## bare W(100), one impact of a neutral 8 eV He atom, incident along the normal, on a line that passes 1.87 Å from W at the top and 0.60 Å from W 1.5 Å below the top, slab at 0 K
RPBE molecular dynamics results
remark: not checked against measurements; the slab relaxed to another structure in this functional; one trajectory, not a mean
max. He depth relative to the highest host atom (positive below, negative above): 0.28 Å
maximum recoil energy E<sub>R</sub>,max over slab atoms: 0.45 eV